## Ti3Se4 (P63/m), Y substituting for Ti, 1 in 12
rev-vdW-DF2 results
density of states within about 0.4 eV of the Fermi energy: 0.668 states/eV per atom

## monoclinic Sn5Se5S(100) surface (C2/m, no. 12), t_film = 6.1 Å
PBEsol results
density of states within about 0.2 eV of the Fermi energy: 0.510 states/eV per atom

## monoclinic Ga2PtY2 (C2/m, no. 12)
r2SCAN+D3(BJ) results
density of states within about 0.2 eV of the Fermi energy: 0.527 states/eV per atom

## LaY5Al4 (P4/mmm)
r2SCAN+SOC results
remark: doubtful: it includes the strain energy of another functional's geometry
E_form: -0.4 eV per atom

## orthorhombic IrB(100) surface (Cmcm, no. 63), t_film = 4.0 Å
r²SCAN results
surface energy σ: 2.6 J m-2

## rhombohedral NiSrSi2(11-20) surface (R3m, no. 160), t_film = 3.9 Å
PBEsol results
WF: 3.6 eV

## cotunnite-type MnF2 (Pnma), (001) surface, 10.3 Å film
HSEsol results
remark: not the ground state
highest spin moment of any atom: 4.415 μB

## InAl3As4 (P3m1), (11-20) surface, 8.2 Å film
HSE06 results
conduction band minimum below the vacuum level: 3.5 eV

## hexagonal LaH3O3(0001) surface, t_film = 5.7 Å
HSE06 results
conduction band minimum below the vacuum level: 1.0 eV

## AlB2-type ZrB2 (P6/mmm), Al substituting for Zr, 1 in 8
PBEsol results
substitution energy: 3.7 eV

## Pd2AsTe (P-6m2)
PET-MAD-S 1.6 (machine-learned potential) results
remark: doubtful: it relaxed to a cell whose proportions differ from the given one's by over 8%
average volume per atom: 20 Å3/atom

## Y2S2Se (Immm), (100) surface, 12.0 Å film
HSE06 results
VBM depth below vacuum: 5.3 eV